DFT results

[hybrid DFT (HSE06)] ZrSi4C5 (P3m1): theoretical bandgap energy = 1.7 eV